Computed values

Q: What does r2SCAN meta-GGA give for polar orthorhombic (Pca21) HfO2 with Sm on 6.25% of the cation sites and compensating vacancies on 1.56% of the O sites (stress-free, one quasi-random Hf30Sm2O63 cell) (remark: not checked against measurements)?
A: The arithmetic mean of the Voigt and Reuss bulk moduli is 208 GPa and the shear modulus (Voigt–Reuss–Hill average) is 106 GPa.

Task: estimate the HSE06 (partly with r²SCAN force constants) + T-matrix and Boltzmann transport result for the point defect O_N in beta-N4Si3 (isotropic average, defects of charge +1 at the N(2c) site on the C3 axis, excluding scattering by free carriers) (remark: the same calculation in r2SCAN missed its lab check on dopants that give free carriers; the defect's scattering is probably a little low; this method makes the pure crystal's conductivity far too high).
Answer: kL (300 K, defect conc. 1e17 cm⁻³) 204 W/(m·K), κph (T = 300 K, n_def = 1 × 10¹⁸ cm⁻³) 204 W/(m·K), phonon contribution to the thermal conductivity at 300 K with 1 × 10¹⁹ defects per cm³ 202 W/(m·K), κL at 300 K with 1 × 10²⁰ defects/cm³ 186 W/(m·K) and κL at 300 K with 1 × 10²¹ defects/cm³ 131 W/(m·K)

Q: What does r²SCAN + Boltzmann transport with a constant mean free path give for hexagonal Rh2SiY in P63/mmc, #194 (r2SCAN-optimized geometry) (remark: this method missed its lab check; a component's sign depends on the scattering that is assumed; the bands' parts of the mean Hall coefficient nearly cancel, so unequal scattering could change even its sign; so anisotropic that a polycrystal's value can lie far from the mean)?
A: The low-field ordinary Hall constant at 295 K for a field applied along the a direction (positive if hole-like) is 3.26 ×10⁻¹⁰ m³/C, the low-field ordinary Hall coeff. (295 K, B ∥ c, n-type negative) is -3.97 ×10⁻¹⁰ m³/C and the ordinary RH at 295 K (low-field limit, directional average, negative if electron-like) is 0.851 ×10⁻¹⁰ m³/C.

Task: estimate the HSE06 hybrid DFT result for an N dangling bond (backed by two Ga and one Al) near the interface of Al2O3 on Al0.25Ga0.75N(0001) (1.3 Å into the Al0.25Ga0.75N from interface 2, the N face, (000-1), of Al0.25Ga0.75N against Al2O3) (remark: one site in one model; this method missed its lab check).
Answer: Fermi contact coupling of 14N at the atom carrying the most spin, charge state 0 30.6 MHz

Q: What does PW6B95-D3(BJ)//ωB97X-D3(BJ) give for the gas-phase reaction HfCp2Cl2 + cyclo[NHSiH2NHSiH2] → Hf(NHSiH2NHSiH2(cyclo[CHCHCHCHCH]))CpCl2 (second reactant: a molecular model of a silazane ring of two Si; surface modeled: silicon nitride) (remark: not checked against measurements; the new group bends back onto the metal, which a surface may not allow; a structure keeps a stray imaginary mode)?
A: The ΔH of reaction at 298 K is 5.3 kJ/mol.

Task: estimate the ωB97X-D3(BJ) result for gaseous Ta(NMe2)5 (name: pentakis(dimethylamido)tantalum (PDMAT)).
Answer: minimum center–ligand bond length r(Ta–N) 1.989 Å, maximum centre-to-ligand Ta–N distance 2.040 Å, smallest N–Ta–N bond angle 86 degrees and max. bond angle N-Ta-N 161 degrees

Q: What does r²SCAN+rVV10 give for the reaction O-SiH(NMe2)2* + OH → O-Si(NMe2)2(OH)* + H (ligand's substitution by a radical; following O-H* + SiH(NMe2)3 → O-SiH(NMe2)2* + HNMe2; the grafted Si is bonded to one O of the surface) on α-cristobalite SiO2(101) with 4.9 single silanols per nm² (1.63 nm² cell)?
A: The product-state bond length of the newly formed Si–O bond is 1.63 Å.

Task: estimate the r²SCAN + a Boltzmann size-effect model result for CuAu-type BiLi (monocrystalline with (111) top facet, current flow along [1-10], zero surface specularity) (remark: not checked against measurements; its bulk resistivity comes from a calculation that missed its lab check).
Answer: electrical resistivity as a 5 nm thin film at 295 K 24.5 μΩ-cm, electrical resistivity as a 10 nm thin film at 295 K 16.6 μΩ-cm and electrical resistivity as a 20 nm thin film at 295 K 12.8 μΩ-cm

Q: What does rev-vdW-DF2 give for an ordered monolayer of the amine C18H39N (R-NH2 → RNH2*, R = octadecyl) on clean W(110) (remark: this kind of calculation missed its lab check)?
A: The surface coverage that minimizes the energy per molecule (out of 3.54, 4.04 and 4.72) is 3.54 molecules/nm².

Q: What does rev-vdW-DF2 give for CH3N(C)CH2CH2NCH adsorbed on Al/Ni-terminated NiAl(110)?
A: The net adsorbate charge (Bader partitioning of the electron density) is -1.96 e, the work function change upon adsorption at one adsorbate per 0.94 nm² is -1.36 eV and the highest harmonic wavenumber of the adsorbate is 3025 cm^-1.

Task: estimate the r²SCAN on HSE06 geometries result for F on O's site next to interstitial H in α-Al2O3 in R-3c (charge +1, spin 1/2, about C1 symmetry, nucleus: O with 4 Al at 1.86 to 1.98 Å and 1 H at 2.05 Å, 2.05 Å from the atom with the most spin) (remark: this charge is never the stable one).
Answer: e²qQ/h for ¹⁷O 2.14 MHz and net spin within the atom's Voronoi cell 0.042 electrons

Q: What does LAK on r²SCAN geometries give for an O atom (bonded to 1 In and 2 Zn; 3.22 Å from the defect) at an O vacancy holding one H (charge +1; as H on metal; the missing O was bonded to 1 In, 2 Ga and 1 Zn; nearest metals Ga at 1.7 Å, In at 2.5 Å, Ga at 2.6 Å, Zn at 2.7 Å and Ga at 3.4 Å) in low-density a-InGaZnO4 (ρ = 5.53 g/cm³) (remark: such values missed their lab check; a learned potential made the glass)?
A: The ¹⁷O quadrupole coupling C_Q (eQV_zz/h) is 4.94 MHz.

Task: estimate the harmonic transition-state theory on RPBE//rev-vdW-DF2 result for the reaction Mo((CH3)3CN)2(NH2)* → Mo((CH3)3CNH)((CH3)3CN)(NH)* on Mo/N-terminated β-Mo2N(001) (remark: the program warned about an electronic state).
Answer: 200 °C forward rate constant, log10(k/s⁻¹) 1.7, 300 °C forward rate constant, log10(k/s⁻¹) 3.8, 400 °C forward rate constant, log10(k/s⁻¹) 5.3 and lg(k_rev/s⁻¹) at 300 °C 3.6

Q: What does ωB97M-V//ωB97X-D3(BJ) give for the gas-phase dissociative electron attachment e⁻ + 1-C4H8 → C2H5⁻ + C2H3 (parent molecule: 1-butene) (remark: not checked against measurements)?
A: The thermochemical onset at 0 K is 4.49 eV.

Task: estimate the optB88-vdW//r²SCAN+rVV10 result for the reaction O-H* + HfCp(NMe2)3 → O-Hf(C5H5)(NMe2)2* + HNMe2 (HfCp(NMe2)3 = (cyclopentadienyl)tris(dimethylamido)hafnium) at a full inhibitor layer of hexafluoroacetylacetone (enol) (bound by Hhfac + OH* → C5HO2F6* + H2O; 2.5 per nm²), less one molecule per cell, on amorphous HfO2 with 6.7 OH per 100 Å² of surface (lateral cell area: 1.19 nm²) (remark: not checked against measurements; one patch of a glass that a learned potential made; the reference layer relaxed to a lower form).
Answer: energy change of reaction from isolated reactants to adsorbed products -1.39 eV and overall reaction energy, separated reactants to separated products -0.54 eV

Q: What does DD-r²SCAN give for Mn on Si's site in diamond cubic Si in Fd-3m (net spin 2 μB at charge +1 and 3 μB at charge 0) (remark: may be a broken-symmetry spin state; such values missed their lab check)?
A: The reorganization energy in charge state +1, from the optimized geometry of charge state 0 is 0.10 eV, the S (q = +1, from the q = 0 geometry) is 5.2, the accepting-mode phonon energy ħΩ for charge state +1, along the +1/0 configuration coordinate is 19 meV, the reorganization energy in charge state 0, from the optimized geometry of charge state +1 is 0.10 eV, the S (q = 0, from the q = +1 geometry) is 5.3 and the accepting-mode phonon energy ħΩ for charge state 0, along the +1/0 configuration coordinate is 19 meV.

Q: What does ωB97X-D3(BJ) give for gaseous Ca(OH)⁺ (singlet, cation of: hydroxocalcium)?
A: The net atomic charge of calcium in the Hirshfeld scheme is 1.32 e and the total Hirshfeld charge on the hydroxido ligand is -0.32 e.

Task: estimate the rev-vdW-DF2 result for substitutional Cu on the Mo site in freestanding 2H-MoSe2 monolayer (remark: a lower bound, as the guest's own compounds aren't counted; not checked against measurements).
Answer: neutral defect formation energy (Mo-rich, Cu from fcc Cu) 4.94 eV and neutral defect formation energy (Se-rich, Cu from fcc Cu) 3.09 eV

Task: estimate the r²SCAN+rVV10 result for a short-circuited Pt(111)/Hf0.5Zr0.5O2(111)/Pt(111) capacitor with the film in the ferroelectric Pca2_1 phase (6 cation layers thick, ordered alloy, fcc Pt strained to match the film, abrupt interfaces, single domain, polarization relative to cubic fluorite) (remark: not checked against measurements; an electrode reconstructed).
Answer: through-thickness electric field in the film (positive along P, negative against it) 0.1 MV/cm

Q: What does LDA on r²SCAN+rVV10 geometries give for a free-standing (001) film of 4 cation layers cut from polar orthorhombic (Pca21) Hf0.5Zr0.5O2 (polar axis c, Hf and Zr in alternate planes, with 1 × (OH⁻ added on the positive face and H⁺ added on the negative face) per 26 Å² cell) (remark: not checked against measurements)?
A: The surface energy per unit area (mean of both faces, relative to the crystal and free H2O at 0 K) is 1.28 J m⁻², the total energy referenced to the bulk monoclinic (P21/c) crystal and isolated H2O molecules at T = 0 K is 573.8 meV per cation and the energy of the parent bulk crystal relative to the bulk monoclinic (P21/c) phase is 43.9 meV per cation.

Task: estimate the r²SCAN with HSE06 band edges result for the point defect Pb_In in monoclinic Al7InN8 in Cm, #8 (chemically ordered alloy) (remark: spin-orbit coupling matters here, and is left out; the host's gap may be too narrow; this method missed its lab check).
Answer: trap level Et − Ev (+/0) 3.46 eV, donor ionization energy (+/0) 1.07 eV, acceptor ionization energy (0/−) 3.77 eV and trap depth Ec − Et (0/−) 0.76 eV

Task: estimate the r²SCAN+rVV10 result for a-SnO2 (remark: a learned potential made the glass).
Answer: mass density 6.86 g/cm³

Q: What does ωB97X-D3(BJ) give for gaseous OH⁻ (singlet, anion of: hydroxyl radical)?
A: The energy of zero-point vibrations is 0.235 eV and the harm. freq. is 3790 cm^-1.

Task: estimate the r²SCAN-D4//ωB97X-D3(BJ) result for dissociative electron attachment to gas-phase ClO3F yielding F⁻ and ClO3 (remark: not checked against measurements).
Answer: thermochemical onset at 0 K -0.58 eV